* reduced-density amorphous InGaZnO4 (ρ = 5.24 g cm⁻³), O atom (bonded to 1 In and 2 Ga; 2.70 Å from the defect) at an O vacancy holding one H (charge -1; as H on metal; the missing O was bonded to 1 In, 1 Ga and 1 Zn; nearest metals Zn at 1.6 Å, Ga at 2.1 Å, In at 2.7 Å, In at 3.6 Å and In at 3.7 Å): HSE06 on r²SCAN geometries (remark: such values missed their lab check; a learned potential made the glass; metals trap two of the electrons, and in HSE06 such forms are almost never as stable as charge +1; includes a lasting rearrangement of the glass) ¹⁷O C_Q 6.13 MHz